Within LDA, the point defect Te$_{\mathrm{Sb}}$ (site 3 of 4) in Al$_4$GaAsSb$_4$ in R3m, no. 160 (sublattice concentration 1/28) (remark: doubtful: it includes the strain energy of another functional's geometry) is found to have a substitution energy E$_{sub}$ of -0.2 eV. Within PBEsol, the point defect V$_{\mathrm{Co}}^{0}$ in Al$_5$CoHf in P4/mmm, no. 123 (28-atom host supercell) is found to have an electronic DOS in a window of about ±0.4 eV centered on the Fermi energy of 0.376 states/eV per atom. The point defect P$_{\mathrm{Te}}$ in SnCdCu$_2$Te$_4$ in I$\bar{4}$2m, no. 121 (sublattice concentration 1/16) was studied in WC (remark: doubtful: it includes the strain energy of another functional's geometry), where its substitution energy E$_{sub}$ equals 0.4 eV. The (11-20) surface of CaHSBr in P63mc (8.7 Å film) was studied in HSE06, where its ionisation energy equals 7.2 eV. Within CAM-B3LYP, the point defect V$_{\mathrm{Te}}^{0}$ (next to 1 Hg, 1 Pb and 2 Zn) in Zn$_2$HgPbTe$_4$ in Pmm2, no. 25 (32-atom host supercell) is found to have a theoretical largest gap near E$_F$ of 3.831 eV and a theoretical energy gap between occupied and unoccupied states of 3.831 eV. The point defect Pt$_{\mathrm{Pd}}$ in GaPdLa in P$\bar{6}$m2, no. 187 (x_Pt = 16.7%) was studied in r²SCAN, where its electronic DOS in a window of about ±0.4 eV centered on the Fermi energy equals 0.708 states/eV per atom. Ga$_{13}$CN in R3m, no. 160 was studied in PBEsol (remark: doubtful: the cell and its end members may not have kept one structure), where its alloy formation enthalpy from the R$\bar{3}$m parent compounds Ga$_{13}$C$_2$ and Ga$_{13}$N$_2$ equals -10.91 meV per atom. Mg$_6$STe$_4$Se in C2, no. 5 was studied in HSE06, where its average bond length from Se to its 6 closest atoms equals 2.814 Å and its average bond length from Te to its 6 closest atoms equals 2.936 Å. A (001) film of Y$_2$GeSb (about 8 Å thick, orientation given in the ordered crystal's axes, with lutetium in place of the outermost yttrium) was studied in GAM, where its electronic DOS in a window of about ±0.2 eV centered on the Fermi energy equals 0.590 states/eV per atom. The (010) surface plane of SnNiAuIn in C2/m, no. 12 (10.3 Å thick) was studied in HSEsol (remark: doubtful: it includes the strain energy of another functional's geometry), where its surface formation energy equals 1.1 J m⁻². The point defect Te$_{\mathrm{Se}}$ (site 2 of 5) in a sheet of Mo$_3$W$_2$Se$_{10}$ (sublattice concentration 1/20) was studied in HISS, where its theoretical largest gap near E$_F$ equals 1.980 eV and its theoretical energy gap between occupied and unoccupied states equals 1.980 eV. Cd substituting for Au (9-fold site) in SrAu4Zn6 in P-6m2 (12.5% Cd) was studied in r²SCAN, where its electronic DOS in a window of about ±0.4 eV centered on the Fermi energy equals 0.357 states/eV per atom. Within PBEsol, the point defect V$_{\mathrm{O}}^{0}$ in NiSbO$_2$ in C222$_1$, no. 20 (32-atom host supercell) is found to have an electronic DOS in a window of about ±0.4 eV centered on the Fermi energy of 0.274 states/eV per atom, a spin polarization near the Fermi level of -37.13 %, a net spin magnetization integrated over the cell of 6.213 μ_B and a largest local spin magnetic moment μ$_{spin}$ of 0.938 μ_B. Within HSEsol, the (11$\bar{2}$0) surface plane of BiCuS$_2$ in R$\bar{3}$m, no. 166 (10.4 Å thick) is found to have a theoretical lowest direct band-gap energy E$_{dir}$ of 1.283 eV. When bulk BiCuS2 (Pnma) is measured, the band gap is 1.65 eV. Within PET-MAD-S 1.6 (machine-learned potential), GeC$_2$Sn$_3$Si$_2$ in P1, no. 1 is found to have a heat of formation of 0.4 eV atom⁻¹. The point defect Ti$_{\mathrm{Al}}^{0}$ (site 1 of 3) in Al$_3$Cu$_2$Ti in Pm, no. 6 (24-atom host supercell) was studied in r²SCAN, where its mean outward NN displacement Δr around the defect equals 0.006 Å and its max. displacement of host atoms equals 0.088 Å.